Computed values

diffusion of the pair of substitutional Ta and a vacancy on Al sites along the Σ5 (310)[001] symmetric tilt grain boundary in L12 Al3Sc by PBEsol (remark: not checked against measurements) → E_seg relative to the same defect in bulk Al3Sc (negative = bound) -2.43 eV